{"formula": "Sr2PtZn4Ge3", "sg": "P-4m2, No. 115", "xc": "r2SCAN", "volume [Å³ per atom]": 19.9}
{"formula": "Sr2WO5", "sg": "C2/c", "xc": "r2SCAN", "bulk over shear modulus": 1.72, "longitudinal sound speed [km/s]": 5.23, "transverse sound speed [km/s]": 2.99, "mean sound speed [km/s]": 3.33, "Debye temperature [K]": 405, "minimum lattice thermal conductivity [W/(m K)]": 1.0}
{"formula": "Ba2P", "sg": "P-3m1, No. 164", "xc": "r2SCAN+rVV10", "elastic constant (C11) [GPa]": 33.5, "elastic constant (C12) [GPa]": 10.8, "elastic constant (C13) [GPa]": 3.6, "elastic constant (C33) [GPa]": 24.2, "elastic constant (C44) [GPa]": 0.8, "elastic constant (C14) [GPa]": -0.7}
{"formula": "AcAg3Sc4O12", "sg": "Im-3, No. 204", "xc": "r2SCAN", "electrons per atom (filled shells, Ac 5f)": 0.4, "band centre from the valence band top (filled shells, Ac 5f) [eV]": -2.00, "electrons per atom (filled shells, O 2p)": 4.9, "band centre from the valence band top (filled shells, O 2p) [eV]": -1.94}
{"formula": "La2Pd3AuSb4", "sg": "P-4m2, No. 115", "xc": "r2SCAN", "mean interband ε2 from 800 to 2500 nm": 32}
{"formula": "KTi2Cl6", "sg": "C2/m, No. 12", "xc": "r2SCAN+U+rVV10", "mean electron effective mass [electron masses]": 5.40}
{"formula": "KCuF6", "sg": "R-3m", "xc": "r2SCAN", "volume [Å³ per atom]": 14.1}
{"formula": "NaHg2O2Cl", "sg": "P6222", "xc": "r2SCAN", "nearest neighbours (Hg–O) [Å]": 2.01, "nearest neighbours (Na–O) [Å]": 2.31, "nearest neighbours (Hg–Cl) [Å]": 3.15}